Simulation summary

| Crystal | Space group | System | Method | Remark | Result |
|---|---|---|---|---|---|
| GdTiMoO6 | Pna21 | - | derived from displacements and Berry phases for the dielectric response (r²SCAN+U) | - | mean polar phonon frequency 150 cm-1 |
| LaSc$_3$Te$_6$ | C2/m | temperature: 900, bands: hse06, carriers: electrons, doping: 19 | perturbation theory (r²SCAN) | - | high-frequency dielectric constant used as input to AMSET 9.1 |
| Pt$_3$In$_2$Ga | P6/mmm | - | a learned potential, on a structure that the potential relaxed and DFT didn't | - | volume after relaxation with a machine-learning interatomic potential instead of DFT 19.24 Å³/atom; formation energy from a machine-learning potential on its own relaxed structure without DFT relaxation -0.507 eV/atom; ML-potential decomposition energy (negative if stable, structure relaxed by the potential and not by DFT) 84 meV atom⁻¹ |
| MoP | P-6m2 | - | r²SCAN+D4 | - | net magnetic moment μ 0.00 μB per atom |
| YPt2Be2 | I4/mmm | - | DFT (LDA) | - | calculated density 11.47 g/cm^3; energy relative to competing phases 52 meV atom⁻¹; density of states at the Fermi level 0.44 per eV per atom |
| LuV(BO$_3$)$_2$ | R$\bar{3}$ | - | r²SCAN+U | - | formation energy from the elements -3.02 eV/atom |
| Sc2Ti2ReIn | P4/mmm | (001) surface | DFT-PBEsol | - | surface formation energy 1.43 J/m2 |
| K2InGaSn4 | P21 | - | strained cells' stresses (r²SCAN+rVV10) | - | longitudinal elastic modulus (AMSET input) 75 GPa |
| Sr$_2$Ir$_3$O$_8$ | C2/m | - | DFT-r2SCAN | - | bulk modulus B 129 GPa |
| HfZr$_2$O$_3$ | P$\bar{6}$2m | - | DFT-r2SCAN | - | net magnetic moment μ 0.00 μB per atom |
| YCrWO6 | P312 | - | DFT-r2SCAN | without LO-TO splitting | highest optical phonon frequency at Γ 805 cm-1 |
| OsVO4 | Cmmm, no. 65 | - | r²SCAN+U | - | calculated density 8.10 g/cm^3; energy relative to competing phases 36 meV atom⁻¹; density of states at the Fermi level 0.29 per eV per atom |